Calculated properties

formula & space group & system & functional & remark & result \\
\hline
monoclinic AuInSn & No. 8 & neutral missing Au atom (v$_{Au}$) (site 1 of 4), 36-site supercell & HSE06 & - & density of electronic states g(E) within roughly 0.4 eV on either side of the Fermi level 0.348 states/eV per atom \\
NbRh2Zn & I4/mmm & - & PET-MAD-S 1.6 (machine-learned potential) & doubtful: it relaxed to a cell whose proportions differ from the given one's by over 8% & bulk modulus K 217 GPa \\